Computed values

## polar Pca2_1 HfO2(001) slab between the (111) faces of two copper electrodes shorted together, 8 cation planes thick, fcc Cu strained to fit the film, abrupt single-domain model, polarization counted from cubic fluorite, at the interface that the polarization points away from
r²SCAN+rVV10 results
remark: not checked against measurements; the electrode is strained by up to 5.3%
distance from the film's outermost cations to the electrode's first plane: 2.83 Å
buckling of the electrode's first plane: 0.40 Å
Bader charge of the nearer half of the electrode: 2.36 e/nm²
mean Bader charge of the film's outermost O: -1.26 e
greatest height of the film's O beyond its outermost cations: 1.35 Å

## a shorted capacitor of polar (Pca21) Hf0.5Zr0.5O2 (001) between Ti-ended TiN(111) electrodes, 8 cation planes thick, ordered alloy, rock-salt TiN strained to fit the film, abrupt single-domain model, polarization counted from cubic fluorite, with 1/2 N added for each outermost cation at its top interface, polarized away from the top interface, at the interface that the polarization points away from
r²SCAN+rVV10 results
remark: not checked against measurements; the film became distorted at an interface
distance from the film's outermost cations to the electrode's first plane: 2.78 Å
buckling of the electrode's first plane: 0.15 Å
Bader charge of the nearer half of the electrode: 10.05 e/nm²
mean Bader charge of the film's outermost N: -1.78 e
mean Bader charge of the film's outermost O: -1.38 e
greatest height of the film's N beyond its outermost cations: 1.48 Å

## Mo(110)/wz-Al0.67Sc0.33N(0001)/Mo(110) heterostructure under short-circuit conditions, 6 cation planes thick, ordered alloy with zigzag chains of the rarer cation, bcc Mo strained to fit the film, abrupt single-domain model, at the interface that the polarization points toward
r²SCAN+rVV10 results
remark: not checked against measurements
distance from the film's outermost cations to the electrode's first plane: 2.59 Å
buckling of the electrode's first plane: 0.43 Å
Bader charge of the nearer half of the electrode: -3.22 e/nm²
mean Bader charge of the film's outermost N: -2.21 e
greatest height of the film's N beyond its outermost cations: -0.31 Å

## polar Pca2_1 ZrO2(001) slab between the (110) faces of two tantalum electrodes shorted together, 8 cation planes thick, bcc Ta strained to fit the film, abrupt single-domain model, polarization counted from cubic fluorite, at the interface that the polarization points away from
r²SCAN+rVV10 results
remark: not checked against measurements
distance from the film's outermost cations to the electrode's first plane: 2.92 Å
buckling of the electrode's first plane: 0.20 Å
Bader charge of the nearer half of the electrode: 4.76 e/nm²
mean Bader charge of the film's outermost O: -1.35 e
greatest height of the film's O beyond its outermost cations: 1.65 Å

## Pt(111)/wz-Al0.67Sc0.33N(0001)/Pt(111) heterostructure under short-circuit conditions, 16 cation planes thick, ordered alloy with zigzag chains of the rarer cation, fcc Pt strained to fit the film, abrupt single-domain model, at the interface that the polarization points away from
r²SCAN+rVV10 results
remark: not checked against measurements
distance from the film's outermost cations to the electrode's first plane: 2.57 Å
buckling of the electrode's first plane: 0.40 Å
Bader charge of the nearer half of the electrode: 0.63 e/nm²
mean Bader charge of the film's outermost N: -1.82 e
greatest height of the film's N beyond its outermost cations: 0.50 Å

## wurtzite Al0.67Sc0.33N(0001) film sandwiched between N-terminated TiN(111) electrodes under short-circuit conditions, 8 cation planes thick, ordered alloy with zigzag chains of the rarer cation, rock-salt TiN strained to fit the film, abrupt single-domain model, at the interface that the polarization points away from
r²SCAN+rVV10 results
remark: not checked against measurements; the electrode is strained by up to 5.6%
distance from the film's outermost cations to the electrode's first plane: 2.19 Å
buckling of the electrode's first plane: 0.22 Å
Bader charge of the nearer half of the electrode: -1.95 e/nm²
mean Bader charge of the film's outermost N: -1.59 e
greatest height of the film's N beyond its outermost cations: 0.74 Å

## tetragonal-phase (P4mm) KNbO3(001) with NbO2-terminated SrNbO3(001) top and bottom contacts shorted together, 17 cation planes thick, ending in KO, cubic perovskite SrNbO3 strained to fit the film, abrupt single-domain model, polarity named as it started, at the interface that the polarization points away from
r²SCAN+rVV10 results
remark: not checked against measurements; the film lost most of its polarization as it relaxed
distance from the film's outermost cations to the electrode's first plane: 2.20 Å
buckling of the electrode's first plane: 0.25 Å
Bader charge of the nearer half of the electrode: 2.54 e/nm²
mean Bader charge of the film's outermost O: -1.20 e
greatest height of the film's O beyond its outermost cations: 0.19 Å

## a shorted capacitor of polar (Pca21) Hf0.5Zr0.5O2 (111) between Ru(0001) electrodes, 6 cation planes thick, ordered alloy, hcp Ru strained to fit the film, abrupt single-domain model, polarization counted from cubic fluorite, with 1/2 F added for each outermost cation at its top interface, polarized toward the top interface, at the interface that the polarization points toward
r²SCAN+rVV10 results
remark: not checked against measurements; the film reconstructed here
distance from the film's outermost cations to the electrode's first plane: 3.02 Å
buckling of the electrode's first plane: 0.19 Å
Bader charge of the nearer half of the electrode: 1.45 e/nm²
mean Bader charge of the film's outermost F: -0.78 e
mean Bader charge of the film's outermost O: -1.25 e
greatest height of the film's F beyond its outermost cations: 1.07 Å

## Cr(001)/P4mm-BaTiO3(001)/Cr(001) junction in short circuit, 16 cation planes thick, ending in TiO2 below and BaO above, bcc Cr strained to fit the film, single domain, polarized away from the top interface, at the interface that the polarization points toward
r²SCAN+rVV10 results
remark: not checked against measurements; an interface reacted
distance from the film's outermost cations to the electrode's first plane: 1.80 Å
buckling of the electrode's first plane: 0.00 Å
Bader charge of the nearer half of the electrode: 2.90 e/nm²
mean Bader charge of the film's outermost O: -1.27 e
greatest height of the film's O beyond its outermost cations: -0.08 Å

## a shorted capacitor of polar (Pca21) Hf0.5Zr0.5O2 (001) between Nb-ended NbN(111) electrodes, 8 cation planes thick, ordered alloy, rock-salt NbN strained to fit the film, abrupt single-domain model, polarization counted from cubic fluorite, at the interface that the polarization points toward
r²SCAN+rVV10 results
remark: not checked against measurements; an electrode reconstructed; the film reconstructed here
distance from the film's outermost cations to the electrode's first plane: 2.65 Å
buckling of the electrode's first plane: 0.37 Å
Bader charge of the nearer half of the electrode: 2.72 e/nm²
mean Bader charge of the film's outermost O: -1.34 e
greatest height of the film's O beyond its outermost cations: 1.40 Å

## wurtzite GaN(0001) film sandwiched between Hf-terminated HfN(111) electrodes under short-circuit conditions, 8 cation planes thick, rock-salt HfN strained to fit the film, single domain, at the interface that the polarization points away from
r²SCAN+rVV10 results
remark: not checked against measurements; an interface reacted
distance from the film's outermost cations to the electrode's first plane: 3.05 Å
buckling of the electrode's first plane: 0.00 Å
Bader charge of the nearer half of the electrode: 15.66 e/nm²
mean Bader charge of the film's outermost N: -1.65 e
greatest height of the film's N beyond its outermost cations: 2.07 Å

## a shorted capacitor of wurtzite Al0.67Sc0.33N (0001) between N-ended ZrN(111) electrodes, 8 cation planes thick, ordered alloy with zigzag chains of the rarer cation, rock-salt ZrN strained to fit the film, abrupt single-domain model, at the interface that the polarization points toward
r²SCAN+rVV10 results
remark: not checked against measurements; an electrode reconstructed
distance from the film's outermost cations to the electrode's first plane: 1.99 Å
buckling of the electrode's first plane: 0.03 Å
Bader charge of the nearer half of the electrode: -4.88 e/nm²
mean Bader charge of the film's outermost N: -2.22 e
greatest height of the film's N beyond its outermost cations: -0.47 Å

## shorted capacitor of monoclinic (P21/c) HfO2 (001) between Ti-ended TiN(111) electrodes, 8 cation planes thick, clamped to the polar phase's lattice, twofold axis a along the polar phase's long axis, rock-salt TiN strained to fit the film, abrupt single-domain model, at the wider of its two interfaces
r²SCAN+rVV10 results
remark: not checked against measurements; the film reconstructed here
distance from the film's outermost cations to the electrode's first plane: 2.69 Å
buckling of the electrode's first plane: 0.24 Å
Bader charge of the nearer half of the electrode: 6.26 e/nm²
mean Bader charge of the film's outermost O: -1.39 e
greatest height of the film's O beyond its outermost cations: 1.68 Å

## a shorted capacitor of tetragonal (P4mm) PbTiO3 (001) between V(001) electrodes, 17 cation planes thick, ending in TiO2, bcc V strained to fit the film, abrupt single-domain model, at the interface that the polarization points away from
r²SCAN+rVV10 results
remark: not checked against measurements; the electrode is strained by up to 7.9%
distance from the film's outermost cations to the electrode's first plane: 2.32 Å
buckling of the electrode's first plane: 0.00 Å
Bader charge of the nearer half of the electrode: 4.78 e/nm²
mean Bader charge of the film's outermost O: -1.25 e
greatest height of the film's O beyond its outermost cations: 0.42 Å

## V(001)/wz-Al0.67Sc0.33N(0001)/V(001) heterostructure under short-circuit conditions, 8 cation planes thick, ordered alloy with zigzag chains of the rarer cation, bcc V strained to fit the film, single domain, at the interface that the polarization points away from
r²SCAN+rVV10 results
remark: not checked against measurements; the electrode is strained by up to 5.4%; an interface reacted
distance from the film's outermost cations to the electrode's first plane: 2.32 Å
buckling of the electrode's first plane: 0.40 Å
Bader charge of the nearer half of the electrode: 7.84 e/nm²
mean Bader charge of the film's outermost N: -1.97 e
greatest height of the film's N beyond its outermost cations: 2.23 Å

## a shorted capacitor of polar (Pca21) Hf0.5Zr0.5O2 (001) between Mo(110) electrodes, 8 cation planes thick, ordered alloy, bcc Mo strained to fit the film, abrupt single-domain model, polarization counted from cubic fluorite, with 1 O added for each outermost cation at its top interface, polarized away from the top interface, at the interface that the polarization points away from
r²SCAN+rVV10 results
remark: not checked against measurements
distance from the film's outermost cations to the electrode's first plane: 3.10 Å
buckling of the electrode's first plane: 0.36 Å
Bader charge of the nearer half of the electrode: 9.52 e/nm²
mean Bader charge of the film's outermost O: -1.16 e
greatest height of the film's O beyond its outermost cations: 1.90 Å

## Al(111)/wz-Al0.67Sc0.33N(0001)/Al(111) heterostructure under short-circuit conditions, 8 cation planes thick, ordered alloy with zigzag chains of the rarer cation, fcc Al strained to fit the film, abrupt single-domain model, with 1/3 N removed and 1/3 O added for each outermost cation at its top interface, polarized away from the top interface, at the interface that the polarization points away from
r²SCAN+rVV10 results
remark: not checked against measurements
distance from the film's outermost cations to the electrode's first plane: 2.83 Å
buckling of the electrode's first plane: 0.74 Å
Bader charge of the nearer half of the electrode: 3.20 e/nm²
mean Bader charge of the film's outermost N: -2.30 e
mean Bader charge of the film's outermost O: -1.64 e
greatest height of the film's N beyond its outermost cations: 0.56 Å

## RhAl(110)/w-AlN(0001)/RhAl(110) heterostructure under short-circuit boundary conditions, 8 cation planes thick, CsCl-type RhAl strained to fit the film, abrupt single-domain model, at the interface that the polarization points away from
r²SCAN+rVV10 results
remark: not checked against measurements; the electrode is strained by up to 6.4%
distance from the film's outermost cations to the electrode's first plane: 2.58 Å
buckling of the electrode's first plane: 0.43 Å
Bader charge of the nearer half of the electrode: 5.01 e/nm²
mean Bader charge of the film's outermost N: -2.26 e
greatest height of the film's N beyond its outermost cations: 0.69 Å

## MoN/o-Hf0.5Zr0.5O2/MoN stack in short circuit ((001)-oriented Pca2_1 film, Mo-terminated (0001) electrodes), 8 cation planes thick, ordered alloy, NiAs-type MoN strained to fit the film, abrupt single-domain model, polarization counted from cubic fluorite, at the interface that the polarization points away from
r²SCAN+rVV10 results
remark: not checked against measurements; the electrode is strained by up to 8.1%
distance from the film's outermost cations to the electrode's first plane: 2.91 Å
buckling of the electrode's first plane: 0.05 Å
Bader charge of the nearer half of the electrode: 3.35 e/nm²
mean Bader charge of the film's outermost O: -1.26 e
greatest height of the film's O beyond its outermost cations: 1.36 Å

## a shorted capacitor of polar (Pca21) ZrO2 (001) between Si-ended CoSi2(001) electrodes, 8 cation planes thick, fluorite-type CoSi2 strained to fit the film, abrupt single-domain model, polarization counted from cubic fluorite, at the interface that the polarization points toward
r²SCAN+rVV10 results
remark: not checked against measurements
distance from the film's outermost cations to the electrode's first plane: 2.32 Å
buckling of the electrode's first plane: 0.06 Å
Bader charge of the nearer half of the electrode: 1.70 e/nm²
mean Bader charge of the film's outermost O: -1.50 e
greatest height of the film's O beyond its outermost cations: 0.63 Å

## tetragonal-phase (P4mm) PbZr0.5Ti0.5O3(001) with SrO-terminated SrNbO3(001) top and bottom contacts shorted together, 17 cation planes thick, ending in (Zr,Ti)O2, ordered alloy, cubic perovskite SrNbO3 strained to fit the film, abrupt single-domain model, at the interface that the polarization points toward
r²SCAN+rVV10 results
remark: not checked against measurements
distance from the film's outermost cations to the electrode's first plane: 1.99 Å
buckling of the electrode's first plane: 0.06 Å
Bader charge of the nearer half of the electrode: 1.07 e/nm²
mean Bader charge of the film's outermost O: -1.35 e
greatest height of the film's O beyond its outermost cations: -0.04 Å

## Pt(001)/P4mm-PbTiO3(001)/Pt(001) junction in short circuit, 9 cation planes thick, ending in TiO2, fcc Pt strained to fit the film, abrupt single-domain model, at the interface that the polarization points toward
r²SCAN+rVV10 results
remark: not checked against measurements
distance from the film's outermost cations to the electrode's first plane: 2.03 Å
buckling of the electrode's first plane: 0.00 Å
Bader charge of the nearer half of the electrode: -1.69 e/nm²
mean Bader charge of the film's outermost O: -1.18 e
greatest height of the film's O beyond its outermost cations: -0.33 Å

## a shorted capacitor of tetragonal (P4mm) PbTiO3 (001) between SrO-ended SrRuO3(001) electrodes, 17 cation planes thick, ending in TiO2, at -2% biaxial strain, cubic perovskite SrRuO3 strained to fit the film, abrupt single-domain model, at the interface that the polarization points away from
r²SCAN+rVV10 results
remark: not checked against measurements
distance from the film's outermost cations to the electrode's first plane: 2.21 Å
buckling of the electrode's first plane: 0.34 Å
Bader charge of the nearer half of the electrode: 2.88 e/nm²
mean Bader charge of the film's outermost O: -1.28 e
greatest height of the film's O beyond its outermost cations: 0.32 Å

## shorted TiC/KNbO3/TiC ferroelectric capacitor (tetragonal P4mm film, all layers (001)-oriented), 17 cation planes thick, ending in NbO2, rock-salt TiC strained to fit the film, abrupt single-domain model, at the interface that the polarization points toward
r²SCAN+rVV10 results
remark: not checked against measurements; the electrode is strained by up to 8.1%
distance from the film's outermost cations to the electrode's first plane: 2.25 Å
buckling of the electrode's first plane: 0.20 Å
Bader charge of the nearer half of the electrode: 0.24 e/nm²
mean Bader charge of the film's outermost O: -1.25 e
greatest height of the film's O beyond its outermost cations: 0.04 Å